First-principles data

| formula | space group | system | functional | remark | result |
|---|---|---|---|---|---|
| Ir(111)-(2×2) with 0.25 ML of O in fcc sites | - | Br atom (bonded to 3 Ir of the surface) of reacted TiBr4 (split into Br3Ti (on Ir and O) and Br (on Ir)), adsorbed at a surface density of 0.98 × 10¹⁴ per cm² | r2SCAN on r2SCAN+rVV10 geometries | other products may be lower | Bader atomic charge q(Br) in the electronic ground state -0.17 e; atoms-in-molecules (AIM) charge on Br with the core vacancy present and its charge counted 0.12 e; screening electrons gained by the adsorbate with the core hole (Bader count, which overstates charge transfer) 0.75 |
| amorphous HfO2 with 6.7 OH per nm² | - | Br atom (bonded to Si; accepting an H bond from O; one of 3 alike) of intact adsorbed SiBr4, coverage 0.84 per nm² | r2SCAN on r2SCAN+rVV10 geometries | one small patch, and a learned potential made the glass; at best metastable, as a reacted form is lower | Bader atomic charge q(Br) in the electronic ground state -0.65 e; atoms-in-molecules (AIM) charge on Br with the core vacancy present and its charge counted 0.04 e; screening electrons gained by the adsorbate with the core hole (Bader count, which overstates charge transfer) 0.14; highest minus lowest initial-state Br 3d5/2 core-level shift (CLS) among like atoms 0.20 eV |
| hydroxyl-terminated wurtzite ZnO(0001) with bridging OH at a surface density of 5.6 nm⁻² | - | Br atom (in Br3Sn; bonded to Sn, and to Zn of the surface; one of 2 alike) of the adsorbed product of the step O-H* + SnBr4 → O-SnBr3* + HBr, adsorbed at a surface density of 0.92 × 10¹⁴ per cm² | r2SCAN on r2SCAN+rVV10 geometries | the slab has an unscreened polarization field; the product may have lower forms | Bader atomic charge q(Br) in the electronic ground state -0.60 e; atoms-in-molecules (AIM) charge on Br with the core vacancy present and its charge counted 0.05 e; screening electrons gained by the adsorbate with the core hole (Bader count, which overstates charge transfer) 0.26; highest minus lowest initial-state Br 3d5/2 core-level shift (CLS) among like atoms 0.17 eV |
| Al | Fm-3m | interstitial Br, most stable site, Br next to 4 Al | r2SCAN | - | Br Bader charge -1.40 e; volume of the Br atom's Bader basin 22.0 Å³ |